{"formula": "tetragonal Sc3Zr", "sg": "#123", "xc": "PET-OMat-S (machine-learned potential)", "formation energy per atom [eV/atom]": 0.04}
{"formula": "rhombohedral AlAs3In4Sb2", "sg": "#160", "xc": "optPBE-vdW", "remark": "doubtful: it includes the strain energy of another functional's geometry", "formation energy per atom [eV/atom]": -0.16}
{"formula": "tetragonal AuCl6CuRb2", "sg": "#139", "xc": "r2SCAN", "formation energy per atom [eV/atom]": -1.31}
{"formula": "monoclinic AuI5K2", "sg": "#12", "xc": "PBEsol", "formation energy per atom [eV/atom]": -0.95}
{"formula": "Al3BP4", "sg": "Cm", "xc": "rev-vdW-DF2", "formation energy per atom [eV/atom]": -0.45}
{"formula": "rhombohedral yttrium(III) selenide", "sg": "#167", "xc": "r²SCAN+rVV10", "remark": "doubtful: it includes the strain energy of another functional's geometry", "formation energy per atom [eV/atom]": -2.18}
{"formula": "zircon-type LuVO4", "sg": "I41/amd", "xc": "PBEsol", "formation energy per atom [eV/atom]": -3.07}
{"formula": "hexagonal GeLa2Ni2Si", "sg": "#187", "xc": "BEEF-vdW", "remark": "doubtful: it includes the strain energy of another functional's geometry", "formation energy per atom [eV/atom]": -0.71}
{"formula": "WMoS3Se", "sg": "Pmc21", "xc": "r²SCAN+D3(BJ)", "formation energy per atom [eV/atom]": -0.94}
{"formula": "tetragonal AuIn4Ni", "sg": "#123", "xc": "HSE06", "remark": "doubtful: it includes the strain energy of another functional's geometry", "formation energy per atom [eV/atom]": -0.24}
{"formula": "orthorhombic AlAs4BiGa2In2", "sg": "#20", "xc": "PET-OMat-S (machine-learned potential)", "formation energy per atom [eV/atom]": -0.20}
{"formula": "rhombohedral silver fulminate (AgCNO)", "xc": "r²SCAN+D3(BJ)", "remark": "doubtful: it includes the strain energy of another functional's geometry", "formation energy per atom [eV/atom]": 0.35}
{"formula": "K2LaBiSe4", "sg": "P2/m", "xc": "SevenNet-0 (machine-learned potential)", "formation energy per atom [eV/atom]": -1.33}
{"formula": "Zr2TaSe6", "sg": "R-3", "xc": "r²SCAN+D3(BJ)", "formation energy per atom [eV/atom]": -1.33}
{"formula": "orthorhombic Li2SSe2Si", "sg": "#36", "xc": "PET-OMat-S+D3(BJ) (machine-learned potential)", "formation energy per atom [eV/atom]": -0.97}
{"formula": "CoNiAl", "sg": "I41md", "xc": "PBEsol", "formation energy per atom [eV/atom]": -0.33}
{"formula": "orthorhombic Ag2CaGeSn", "sg": "#63", "xc": "LAK", "remark": "doubtful: it includes the strain energy of another functional's geometry", "formation energy per atom [eV/atom]": -0.13}
{"formula": "monoclinic CaI4Tl2", "sg": "#12", "xc": "PBEsol", "formation energy per atom [eV/atom]": -1.19}
{"formula": "orthorhombic In5PS3Sb2", "sg": "#25", "xc": "SCAN", "remark": "doubtful: it includes the strain energy of another functional's geometry", "formation energy per atom [eV/atom]": -0.40}
{"formula": "tetragonal HgTe3Zn2", "sg": "#119", "xc": "MS1", "remark": "doubtful: it includes the strain energy of another functional's geometry", "formation energy per atom [eV/atom]": -0.36}
{"formula": "Nb2Sn3S10", "sg": "C2/m", "xc": "r2SCAN", "remark": "doubtful: it includes the strain energy of another functional's geometry", "formation energy per atom [eV/atom]": -0.74}
{"formula": "rhombohedral AgAlSc4Zn2", "sg": "#166", "xc": "r2SCAN", "formation energy per atom [eV/atom]": -0.41}
{"formula": "orthorhombic C8Ge4SiSn3", "sg": "#42", "xc": "PBEsol", "formation energy per atom [eV/atom]": 0.48}
{"formula": "Au2GeSb", "sg": "R-3m", "xc": "LDA", "remark": "doubtful: it includes the strain energy of another functional's geometry", "formation energy per atom [eV/atom]": 0.01}
{"formula": "triclinic AgCuHPS4", "sg": "#1", "xc": "r²SCAN+D3(BJ)", "remark": "doubtful: it includes the strain energy of another functional's geometry", "formation energy per atom [eV/atom]": -0.31}
{"formula": "rhombohedral AuBiIn", "sg": "#166", "xc": "PET-MAD-S 1.6 (machine-learned potential)", "formation energy per atom [eV/atom]": -0.15}
{"formula": "SrAu2Ga2Sn", "sg": "P-3m1", "xc": "PET-OMat-S (machine-learned potential)", "formation energy per atom [eV/atom]": -0.45}
{"formula": "orthorhombic Mg2PtS4", "sg": "#74", "xc": "r2SCAN", "formation energy per atom [eV/atom]": -1.04}
{"formula": "orthorhombic BrCoSe", "sg": "#59", "case": "two-dimensional crystal, 1 ML", "xc": "LDA", "remark": "doubtful: it includes the strain energy of another functional's geometry", "formation energy per atom [eV/atom]": -0.43}
{"formula": "monoclinic AgAu7Pd2Pt", "sg": "#8", "xc": "PBEsol", "formation energy per atom [eV/atom]": -0.04}
{"formula": "ScTe3", "sg": "Cmcm", "case": "sheet, 1 layer", "xc": "r2SCAN", "remark": "doubtful: it includes the strain energy of another functional's geometry", "formation energy per atom [eV/atom]": -0.79}
{"formula": "monoclinic CaPbS3Sn2Te", "sg": "#12", "xc": "MACE-MPA-0 (machine-learned potential)", "formation energy per atom [eV/atom]": -0.73}